Calculations on a neutral Cu-on-Zn antisite defect in Cu₂ZnO₄ [C2/c] (periodic cell with 28 atoms) with HSE06 yield a calculated widest gap near the Fermi level of 1.637 eV, a calculated gap between filled and empty levels of 1.637 eV, a net spin moment of the cell of 1 μB and a largest spin moment on one atom of 0.767 μB.

With HSE06, we obtain for Bi at the Zr position in SZO (SrZrO₃) [Pnma] (1 out of 8) a calculated widest gap near the Fermi level of 2.051 eV and a calculated gap between filled and empty levels of 0.000 eV.

With HSE06, we obtain for F substituting for O (4-fold site) in Ba2CaMoO6 [C2/m] (1 in 18) a calculated widest gap near the Fermi level of 3.595 eV and a calculated gap between filled and empty levels of 0.000 eV.

With HSE12, we obtain for a neutral K-on-Rb antisite defect in RbKLi₂Se₂ [P4mm] (periodic cell with 48 atoms) a calculated widest gap near the Fermi level of 3.703 eV and a calculated gap between filled and empty levels of 3.703 eV.